Computed values

r2SCAN+D4 run on HfScAsS2 (R-3m) finished: shear modulus = 25 GPa, elastic modulus (E) = 61 GPa
r2SCAN run on Ta8Ba7O24 (Pm-3m) finished: shear modulus = 106 GPa, elastic modulus (E) = 270 GPa
r2SCAN run on Pd2MnSn (Fm-3m) finished: shear modulus = 36 GPa, elastic modulus (E) = 99 GPa
r2SCAN+rVV10 run on Ga2InS4 (P1) finished: shear modulus = 18 GPa, elastic modulus (E) = 46 GPa